Relaxed structures from a DFT study of Si2H6 adsorbed on Ge(100)-(2×1), with one OH and one H on each dimer, and every OH on the same side of the row

They can include metastable forms and reference structures, such as a clean host or a free molecule. Learned potentials proposed many of the starting structures, and made any amorphous part.

A slab (Ge56H30O4Si2), relaxed in r2SCAN+rVV10 with the first 32 atoms held:
92
Lattice="11.3135 0 0 0 11.3135 0 0 0 32" pbc="T T F"
H 3.679 0.85 5.012
H 9.329 0.845 5
H 4.81 1.982 5.005
H 10.466 1.981 5.005
H 0.845 3.673 5
H 6.507 3.678 5.011
H 1.98 4.81 5.005
H 7.639 4.811 5.005
H 3.673 6.502 5
H 9.335 6.507 5.012
H 4.809 7.638 5.005
H 10.467 7.639 5.005
H 0.85 9.335 5.012
H 6.502 9.33 5
H 1.982 10.467 5.005
H 7.637 10.466 5.005
Ge 2.828 0 5.94
Ge 8.485 0 5.94
Ge 0 2.828 5.94
Ge 5.657 2.828 5.94
Ge 2.828 5.657 5.94
Ge 8.485 5.657 5.94
Ge 0 8.485 5.94
Ge 5.657 8.485 5.94
Ge 1.414 1.414 7.354
Ge 7.071 1.414 7.354
Ge 4.243 4.243 7.354
Ge 9.899 4.243 7.354
Ge 1.414 7.071 7.354
Ge 7.071 7.071 7.354
Ge 4.243 9.899 7.354
Ge 9.899 9.899 7.354
Ge 11.294 0.023 8.761
Ge 2.804 2.848 8.76
Ge 8.512 2.818 8.759
Ge 0.009 5.632 8.759
Ge 5.639 5.68 8.762
Ge 2.858 8.472 8.76
Ge 8.462 8.504 8.763
Ge 5.671 11.283 8.758
Ge 4.231 1.398 10.085
Ge 7.09 4.263 10.095
Ge 9.884 7.059 10.098
Ge 1.431 9.915 10.09
Ge 9.903 1.423 10.248
Ge 1.399 4.237 10.246
Ge 4.254 7.082 10.252
Ge 7.058 9.887 10.252
Ge 5.695 2.79 11.406
Ge 0.035 8.457 11.416
Ge 2.817 0.017 11.499
Ge 8.462 5.686 11.518
Ge 8.478 0.001 11.675
Ge 11.306 2.833 11.73
Ge 2.821 5.662 11.669
Ge 5.658 8.483 11.747
Ge 4.328 4.148 12.878
Ge 9.99 9.817 12.901
Ge 7.008 1.476 13.004
Ge 9.811 4.319 13.033
Ge 1.359 7.14 13.004
Ge 4.16 9.975 13.034
Ge 1.464 1.357 13.08
Ge 7.125 7.019 13.132
Ge 3.421 2.335 14.217
Ge 6.131 5.054 14.239
Ge 0.49 10.744 14.248
Ge 5.153 0.515 14.276
Ge 7.957 3.328 14.287
Ge 10.826 6.165 14.274
Ge 9.113 7.993 14.251
Ge 2.3 9 14.284
H 5.747 8.282 15.568
H 5.518 0.183 15.731
H 8.303 2.946 15.733
H 11.193 5.834 15.73
H 2.649 8.62 15.73
O 3.234 3.134 15.836
O 5.456 5.353 15.888
O 8.999 8.784 15.884
O 11.232 11.14 15.9
H 4.727 4.736 16.062
H 10.502 10.543 16.125
H 8.077 5.906 16.346
H 2.858 2.552 16.505
H 9.169 8.165 16.606
Si 5.824 8.076 17.041
H 4.488 7.667 17.538
Si 7.438 6.47 17.571
H 6.166 9.386 17.659
H 8.571 7.127 18.301
H 6.949 5.367 18.43

A slab (Ge56H30O4Si2), relaxed in r2SCAN+rVV10 with the first 32 atoms held:
92
Lattice="11.3135 0 0 0 11.3135 0 0 0 32" pbc="T T F"
H 3.679 0.85 5.012
H 9.329 0.845 5
H 4.81 1.982 5.005
H 10.466 1.981 5.005
H 0.845 3.673 5
H 6.507 3.678 5.011
H 1.98 4.81 5.005
H 7.639 4.811 5.005
H 3.673 6.502 5
H 9.335 6.507 5.012
H 4.809 7.638 5.005
H 10.467 7.639 5.005
H 0.85 9.335 5.012
H 6.502 9.33 5
H 1.982 10.467 5.005
H 7.637 10.466 5.005
Ge 2.828 0 5.94
Ge 8.485 0 5.94
Ge 0 2.828 5.94
Ge 5.657 2.828 5.94
Ge 2.828 5.657 5.94
Ge 8.485 5.657 5.94
Ge 0 8.485 5.94
Ge 5.657 8.485 5.94
Ge 1.414 1.414 7.354
Ge 7.071 1.414 7.354
Ge 4.243 4.243 7.354
Ge 9.899 4.243 7.354
Ge 1.414 7.071 7.354
Ge 7.071 7.071 7.354
Ge 4.243 9.899 7.354
Ge 9.899 9.899 7.354
Ge 11.291 0.02 8.758
Ge 2.808 2.848 8.76
Ge 8.506 2.809 8.759
Ge 0.014 5.639 8.763
Ge 5.637 5.68 8.758
Ge 2.851 8.468 8.759
Ge 8.464 8.505 8.764
Ge 5.678 11.289 8.761
Ge 4.244 1.412 10.089
Ge 7.077 4.252 10.088
Ge 9.896 7.074 10.104
Ge 1.417 9.905 10.089
Ge 9.892 1.405 10.246
Ge 1.409 4.241 10.245
Ge 4.252 7.079 10.246
Ge 7.068 9.894 10.256
Ge 5.677 2.818 11.442
Ge 8.478 5.663 11.479
Ge 0.013 8.487 11.461
Ge 2.834 11.311 11.462
Ge 11.304 2.818 11.693
Ge 2.833 5.663 11.681
Ge 5.661 8.484 11.726
Ge 8.479 11.307 11.714
Ge 1.474 1.341 13
Ge 7 1.487 13.018
Ge 4.324 4.177 12.956
Ge 9.819 4.292 12.999
Ge 1.367 7.145 13
Ge 9.979 9.828 13.014
Ge 4.166 9.971 13.021
Ge 7.138 7 13.058
Ge 5.112 0.543 14.249
Ge 3.359 2.33 14.21
Ge 10.844 6.123 14.238
Ge 9.097 7.907 14.236
Ge 7.971 3.336 14.284
Ge 6.177 5.099 14.263
Ge 2.32 8.993 14.288
Ge 0.549 10.779 14.264
H 5.951 8.761 15.613
H 8.296 11.189 15.577
H 5.427 0.232 15.721
H 8.349 2.973 15.728
H 11.184 5.788 15.7
H 2.688 8.618 15.731
O 0.189 0.067 15.918
O 3.031 2.966 15.863
O 5.702 5.58 15.926
O 8.88 8.419 15.963
H 5.038 4.972 16.277
H 2.482 2.362 16.377
H 10.855 10.825 16.37
H 8.752 7.658 16.54
Si 6.23 9.224 17
Si 7.824 10.942 16.969
H 7.269 0.914 17.477
H 4.944 9.69 17.587
H 6.707 8.073 17.81
H 9.009 10.614 17.808

A slab (Ge56H30O4Si2), relaxed in r2SCAN+rVV10 with the first 32 atoms held:
92
Lattice="11.3135 0 0 0 11.3135 0 0 0 32" pbc="T T F"
H 3.679 0.85 5.012
H 9.329 0.845 5
H 4.81 1.982 5.005
H 10.466 1.981 5.005
H 0.845 3.673 5
H 6.507 3.678 5.011
H 1.98 4.81 5.005
H 7.639 4.811 5.005
H 3.673 6.502 5
H 9.335 6.507 5.012
H 4.809 7.638 5.005
H 10.467 7.639 5.005
H 0.85 9.335 5.012
H 6.502 9.33 5
H 1.982 10.467 5.005
H 7.637 10.466 5.005
Ge 2.828 0 5.94
Ge 8.485 0 5.94
Ge 0 2.828 5.94
Ge 5.657 2.828 5.94
Ge 2.828 5.657 5.94
Ge 8.485 5.657 5.94
Ge 0 8.485 5.94
Ge 5.657 8.485 5.94
Ge 1.414 1.414 7.354
Ge 7.071 1.414 7.354
Ge 4.243 4.243 7.354
Ge 9.899 4.243 7.354
Ge 1.414 7.071 7.354
Ge 7.071 7.071 7.354
Ge 4.243 9.899 7.354
Ge 9.899 9.899 7.354
Ge 11.293 0.02 8.76
Ge 8.5 2.812 8.762
Ge 2.809 2.851 8.758
Ge 0.022 5.638 8.759
Ge 5.636 5.677 8.764
Ge 2.85 8.462 8.761
Ge 8.463 8.505 8.758
Ge 5.676 11.294 8.759
Ge 4.247 1.423 10.089
Ge 7.069 4.247 10.104
Ge 9.901 7.075 10.088
Ge 1.417 9.898 10.089
Ge 9.895 1.413 10.245
Ge 1.423 4.25 10.246
Ge 7.062 9.889 10.246
Ge 4.24 7.066 10.256
Ge 2.846 11.306 11.447
Ge 5.652 2.833 11.476
Ge 8.497 5.66 11.464
Ge 0.008 8.479 11.458
Ge 0.005 2.834 11.684
Ge 2.832 5.655 11.725
Ge 5.651 8.479 11.715
Ge 8.476 11.304 11.69
Ge 1.493 1.349 12.967
Ge 6.992 1.463 12.998
Ge 9.851 4.317 13
Ge 7.149 7.001 13.019
Ge 1.338 7.143 13.021
Ge 9.96 9.824 12.989
Ge 4.17 9.972 13.019
Ge 4.312 4.171 13.051
Ge 8.016 3.294 14.237
Ge 6.267 5.076 14.236
Ge 2.282 9.029 14.249
Ge 0.524 10.809 14.211
Ge 5.145 0.507 14.283
Ge 3.355 2.274 14.263
Ge 10.805 6.165 14.288
Ge 9.037 7.955 14.262
H 3.115 5.944 15.628
H 5.478 8.352 15.557
H 5.524 0.146 15.726
H 8.356 2.957 15.699
H 11.173 5.792 15.732
H 2.598 8.717 15.721
O 0.171 0.108 15.868
O 2.902 2.771 15.928
O 8.691 8.575 15.913
O 6.039 5.576 15.964
H 2.252 2.163 16.301
H 8.052 8.025 16.381
H 10.909 10.818 16.352
H 5.886 4.811 16.532
Si 3.407 6.414 17.009
Si 5.015 8.118 16.955
H 4.474 9.412 17.457
H 2.129 6.895 17.601
H 3.879 5.266 17.825
H 6.204 7.789 17.787

A slab (Ge56H30O4Si2), relaxed in r2SCAN+rVV10 with the first 32 atoms held:
92
Lattice="11.3135 0 0 0 11.3135 0 0 0 32" pbc="T T F"
H 3.679 0.85 5.012
H 9.329 0.845 5
H 4.81 1.982 5.005
H 10.466 1.981 5.005
H 0.845 3.673 5
H 6.507 3.678 5.011
H 1.98 4.81 5.005
H 7.639 4.811 5.005
H 3.673 6.502 5
H 9.335 6.507 5.012
H 4.809 7.638 5.005
H 10.467 7.639 5.005
H 0.85 9.335 5.012
H 6.502 9.33 5
H 1.982 10.467 5.005
H 7.637 10.466 5.005
Ge 2.828 0 5.94
Ge 8.485 0 5.94
Ge 0 2.828 5.94
Ge 5.657 2.828 5.94
Ge 2.828 5.657 5.94
Ge 8.485 5.657 5.94
Ge 0 8.485 5.94
Ge 5.657 8.485 5.94
Ge 1.414 1.414 7.354
Ge 7.071 1.414 7.354
Ge 4.243 4.243 7.354
Ge 9.899 4.243 7.354
Ge 1.414 7.071 7.354
Ge 7.071 7.071 7.354
Ge 4.243 9.899 7.354
Ge 9.899 9.899 7.354
Ge 11.292 0.019 8.762
Ge 8.505 2.802 8.758
Ge 2.81 2.851 8.762
Ge 0.028 5.634 8.757
Ge 5.633 5.679 8.761
Ge 2.841 8.467 8.759
Ge 8.463 8.507 8.761
Ge 5.681 11.297 8.761
Ge 4.251 1.422 10.094
Ge 7.065 4.233 10.084
Ge 9.91 7.073 10.08
Ge 1.408 9.897 10.099
Ge 4.233 7.073 10.247
Ge 9.895 1.409 10.251
Ge 1.42 4.246 10.256
Ge 7.071 9.904 10.255
Ge 8.505 5.637 11.422
Ge 2.845 11.306 11.447
Ge 5.657 2.836 11.478
Ge 11.304 8.483 11.472
Ge 0.007 2.818 11.697
Ge 2.827 5.668 11.722
Ge 5.64 8.493 11.696
Ge 8.488 11.309 11.723
Ge 7.157 6.993 12.932
Ge 1.482 1.308 12.979
Ge 6.992 1.48 13.022
Ge 4.301 4.172 13.038
Ge 9.838 4.313 12.992
Ge 1.333 7.157 13.026
Ge 9.983 9.83 13.038
Ge 4.162 9.979 13.023
Ge 6.222 5.154 14.225
Ge 8.99 7.932 14.247
Ge 5.134 0.521 14.291
Ge 3.337 2.277 14.267
Ge 7.976 3.348 14.255
Ge 10.79 6.166 14.272
Ge 2.291 9.027 14.291
Ge 0.522 10.8 14.31
H 5.505 0.147 15.733
H 8.363 2.999 15.711
H 11.161 5.754 15.707
H 2.674 8.651 15.732
H 10.742 2.651 15.893
O 5.966 5.86 15.867
O 8.416 8.352 15.903
O 2.943 2.731 15.952
H 1.987 2.661 16.114
H 7.692 7.762 16.155
O 0.133 2.122 16.281
Si 11.193 0.477 16.384
H 5.457 5.28 16.444
H 11.097 8.812 16.594
H 9.759 0.206 16.652
H 0.734 0.019 17.503
H 10.116 6.989 17.873
Si 10.652 8.366 17.943
H 9.646 9.305 18.482
H 0.532 8.373 18.828
